Calculated properties

thermal ALD TiSi₂ (substrate: C49-TiSi₂(021) with a < c < b, termination: Si, pulse order: TiCl₄, SiH₃Cl), doses: 10 Pa for 2 s then 100 Pa for 10 s, with 5 s purges by a mean-field microkinetic model on rev-vdW-DF2 (worse than guessing on published processes) (remark: this model missed its lab check; some by-products' volatility is assumed; saturation is unsure, as dense layers rebuild the surface; no growth of TiSi2; that may be false, as this functional puts deposition too far uphill) → net growth per cycle of silicon at a deposition temperature of 100 °C 0.00 atoms/nm², net growth per cycle of titanium at a deposition temperature of 100 °C 0.00 atoms/nm², net growth per cycle of silicon at a deposition temperature of 200 °C 0.00 atoms/nm², net growth per cycle of titanium at a deposition temperature of 200 °C 0.00 atoms/nm²
thermal ALD of TaSi2 on Si-terminated TaSi2(10-12) from Ta(CH3)3Cl2, then SiH4, then H2, doses: 10 Pa for 2 s then 100 Pa for 10 s then 100 Pa for 10 s, with 5 s purges by a mean-field microkinetic model on optB88-vdW//rev-vdW-DF2 (worse than guessing on published processes) (remark: this model missed its lab check; the model has no sink for the precursor's carbon, so any that stays limits growth; saturation is unsure, as dense layers rebuild the surface; no growth of TaSi2, with solid SiC favoured; that may be false, as this functional puts deposition too far uphill; not yet steady; a gap in growth may be false, as a full layer can jam in the model) → net growth per cycle of silicon at a deposition temperature of 200 °C 0.00 atoms/nm², net growth per cycle of tantalum at a deposition temperature of 200 °C 0.00 atoms/nm²